Calculated properties

TiW8 in I4/mmm by RPBE -> DFT-RPBE CO adsorption energy -2.257 eV
tetragonal CuHg2GaSe4 in I-4, tetragonal by r²SCAN+rVV10 -> formation enthalpy -0.40 eV atom⁻¹
triclinic Ta18MoGe11 in P1, triclinic, spin-paired calculation by r2SCAN -> V/N 16.6 A^3/atom
Ta3Rh in Pm-3n, (211) surface by r2SCAN -> vacuum work function 4.06 eV
CuZr2S4 in Fd-3m, (100) surface by r2SCAN -> r2SCAN-calculated hydrogen adsorption energy ΔE_H 0.45 eV, r2SCAN E_ad(NH2) -0.45 eV, r2SCAN adsorption energy of H relative to that of NH2 0.90 eV
cubic Mg3ZnTe4 in P-43m, cubic by G0W0 from r²SCAN, before the exciton -> calculated G₀W₀ quasiparticle gap (excitonic effects neglected) 3.49 eV
Heusler Ni2MnGe in Fm-3m, (110) surface by RPBE -> energy of nitrogen adsorption with the revised Perdew–Burke–Ernzerhof (RPBE) functional -0.29 eV
tetragonal PrHfPd6 in P4/mmm, tetragonal by r2SCAN (remark: 4f moments left out) -> net spin moment 0.00 μ_B/atom
rhombohedral Sc2PS in R-3m, rhombohedral by r2SCAN -> ρ 3.47 g/cm³, cohesive energy E_c 5.56 eV atom⁻¹, electronic DOS g(E_F) 0.365 per eV per atom
Na2Ba2Mg15 in R-3m, (21-31) surface by r²SCAN+rVV10 -> surface energy 0.74 J/m²
Zr4Ta2C5 in C2/m by PBEsol -> weighted surface energy of the Wulff shape 2.11 J/m², percentage of total facet area from the dominant form in the equilibrium morphology 63.8 %, particle flatness (Wulff model) 1, elongation ratio of the Wulff shape 1.03, particle sphericity from the Wulff construction 0.82, formation energy of a 5 nm nanoparticle -0.627 eV atom⁻¹
Sc2Au in Pnma, (013) surface by PBEsol -> vacuum work function 3.65 eV
hexagonal LaPt2B in P6_222, hexagonal by r2SCAN -> net spin moment 0.00 μ_B/atom
tetragonal ZrV2N in P4/nmm, tetragonal by r2SCAN -> net spin moment 0.00 μ_B/atom
tetragonal Ta2Se in P4/nmm, tetragonal, scheme: MBD-FI, parts: layers by HSE06 without dispersion (on r²SCAN+D4's structures) -> exfoliation energy E_exf at the HSE06 level with no vdW term 1.7 meV Å⁻²
monoclinic Sc5O7 in C2/m, monoclinic by r²SCAN+rVV10 -> V/N 10.8 A^3/atom
hexagonal Zr36Ge17SbN18 in P-6m2, hexagonal by r2SCAN -> ρ 7.08 g/cm³, energy above the lowest-energy combination of other phases 142 meV/atom, cohesive energy E_c 6.26 eV atom⁻¹, electronic DOS g(E_F) 0.38 per eV per atom
tetragonal Ag8Cu8Hg8FeGe7S32 in I-4, tetragonal by HSE06 -> calculated VBM–CBM gap 0.00 eV
triclinic In2SiS3 in P-1, triclinic by optB86b-vdW -> ρ 3.89 g/cm³, energy above the lowest-energy combination of other phases 16 meV/atom
cubic Ca24Hf3RuO32 in Pm-3m, cubic by PBE0 -> ρ 4.07 g/cm³, energy above the lowest-energy combination of other phases -1 meV/atom
(01-15) rhombohedral La2MgGeO6 surface in R-3, rhombohedral by r2SCAN -> surface energy 1.43 J/m²
tetragonal AgIn2AsS2 in I-4m2, tetragonal by HSE06 -> calculated minimum direct band gap 0.80 eV, calculated E_gap with SO coupling 0.77 eV
trigonal CuCrAs2S6 in P-31c, trigonal by r²SCAN+rVV10 (remark: the magnetic order is undecided) -> net spin moment 0.00 μ_B/atom
tetragonal Sr16FeV7O32 in P4/mmm, tetragonal by r²SCAN+U -> ρ 5.20 g/cm³, energy above the lowest-energy combination of other phases 22 meV/atom